| compound | system | functional | remark | total net Bader charge summed over the adsorbate atoms [e] | change in work function due to adsorption [eV] | top harmonic vibrational frequency of the adsorbed species [cm^-1] |
|---|---|---|---|---|---|---|
| MoHCp(CO)3 adsorbed on Mo(110) precovered with 11.4 H per nm² | 1.75 nm² of surface per periodic cell | rev-vdW-DF2 | it may split as it lands | -2.86 | -0.55 | 3163 |
| CH2OH on Ir(111) with 2.9 preadsorbed PF3 per nm² | 1.03 nm² of surface per periodic cell | rev-vdW-DF2 | - | -0.06 | -0.35 | 3542 |